PBEsol gives monoclinic Ni5PtFe4 (No. 10) (-3% biaxial strain parallel to (100)) a total magnetic moment per atom of 1.40 μB per atom.